Computed values

According to DFT (PBEsol), trigonal LaTiAl2O6 [P-3m1, No. 164] has a magnetic moment of 0.10 Bohr magnetons per atom.
At the r2SCAN meta-GGA level, orthorhombic V2AlB2 [Cmmm, No. 65] shows a magnetic moment of 0.41 Bohr magnetons per atom.